Sr2In in I4/mmm, neutral In vacancy, 27-atom cell; DFT-PBEsol; density of states within about 0.4 eV of the Fermi energy: 0.841 states/eV per atom
tetragonal Cr2FeRuV12 in No. 139; WC; average volume per atom: 12.4 Å^3/atom
Ba2SrS3 in P-3m1; SCAN (remark: doubtful: it includes the strain energy of another functional's geometry); ΔE_f: -2.44 eV atom⁻¹
monoclinic O6SnTa2 in No. 12, (010) facet, 7.7 Å film; DFT-HSE06; electron affinity: 2.55 eV
tetragonal CdHgS2 in No. 115, (100) facet, 10.4 Å film; DFT-PBEsol; ionization potential (IP): 5.69 eV
monoclinic As2In6P5Zn in No. 5, middle pair; GFN1-xTB (tight binding); defect pairing energy (negative when pairing is favourable): 0.340 eV
monoclinic AsPRh in No. 14, (001) facet, 8.2 Å film; DFT-r2SCAN; work function Φ: 5.02 eV
TiHfTaSe6 in P3m1; r2SCAN+D3(BJ); density of states within about 0.4 eV of the Fermi energy: 0.320 states/eV per atom
trigonal Al5As3BN3 in No. 156, Si substituting for As (site 3 of 3), 1 in 12; MACE-MPA-0 (machine-learned potential); ΔE_sub: 1.03 eV
Al4NP3 in Cm, Ge substituting for Al (site 3 of 4), 1 in 16; mBEEF (remark: doubtful: it includes the strain energy of another functional's geometry); ΔE_sub: 2.66 eV
MgYSc4Se8 in R3m, Cl substituting for Se (next to 1 Mg and 3 Sc), 1 in 16; MS-B86bl (remark: doubtful: it includes the strain energy of another functional's geometry); ΔE_sub: 0.63 eV
monoclinic AtBa2FO in No. 12, La substituting for Ba (5-fold site), 1 in 12; DFT-PBEsol; ΔE_sub: 0.04 eV
CaMo2O4 in Cmcm, neutral O interstitial, 42-atom cell, from the pure elements; r2SCAN+D3(BJ); E_form: -1.14 eV
orthorhombic MoTa7 in No. 65, Hf substituting for Ta (next to 8 Ta), 3.57% Hf; DFT-HSE06; density of states within about 0.4 eV of the Fermi energy: 0.965 states/eV per atom
tetragonal Co4InSe8 in No. 119, P substituting for Se (3-fold site), 1 in 16; DFT-HSE06; density of states within about 0.4 eV of the Fermi energy: 0.213 states/eV per atom
orthorhombic AlBaGaSe4 in No. 40; DFT-r2SCAN; average volume per atom: 29.3 Å^3/atom
trigonal NiO8Re2 in No. 164, 2D form, 1 layer; vdW-DF2; ionization potential (IP): 7.81 eV
BaSrAl4Ge4 in Cmmm; DFT-HSE06 (remark: doubtful: it includes the strain energy of another functional's geometry); ΔE_f: -0.39 eV atom⁻¹
CsHS2O7 in P-1; HISS+SOC; calculated band gap: 8.47 eV
Ta2WVS8 in P3m1, neutral Ta vacancy (site 2 of 2), 36-atom cell; DFT-PBEsol; density of states within about 0.4 eV of the Fermi energy: 0.540 states/eV per atom; largest atomic spin magnetic moment: 0.000 μB
hexagonal Al3CuHf3Ir2 in No. 189, (10-10) facet, 18.6 Å film; DFT-HSE06; work function Φ: 4.11 eV
AuInBi in C2/m; DFT-PBEsol; Debye temperature from elastic constants: 130.6 K
BiTiZn, (001)-oriented slab, about 14 Å thick ({001} on the underlying tetragonal axes), with Sn for the outermost Bi; DFT-HSE06 (remark: doubtful); work function Φ: 4.37 eV
hcp Ag in No. 194, substitutional Na, 1 in 36; DFT-HSE06; ΔE_sub: 0.03 eV
orthorhombic Ag2F5H2 in No. 71, (010) facet, 7.2 Å film; HSE03; calculated band gap: 0.00 eV
rhombohedral Al4CuIr2 in No. 166; DFT-HSE06; density of states within about 0.2 eV of the Fermi energy: 0.197 states/eV per atom
monoclinic Ga2In2SSe3 in No. 6, 2D form, 1 layer; HSE06+D3; calculated minimum direct band gap: 2.599 eV
MgCdS2 in P-4m2, (100) surface, 14.2 Å film; MACE-MPA-0 (machine-learned potential); specific surface energy: 0.44 J m⁻²
zinc-blende BePo, (110) facet, 12.3 Å film; DFT-HSE06; calculated band gap: 1.96 eV
Sr2AuGa4Ge3 in P-4m2, Cd substituting for Au, 1 in 4; DFT-r2SCAN; a-axis length: 4.646 angstrom; lattice parameter c: 10.13 angstrom; ⟨d_NN⟩ (dopant site, 4-fold coordination): 2.732 angstrom; relative variation of the volume per atom: 0.648 %
tetragonal CsCuF3 in No. 127, (100) facet, 9.7 Å film; DFT-r2SCAN; electron affinity: 5.70 eV
monoclinic GaIn6Sn2 in No. 12, (100) facet, 18.6 Å film; DFT (LDA) (remark: doubtful: it includes the strain energy of another functional's geometry); specific surface energy: 0.60 J m⁻²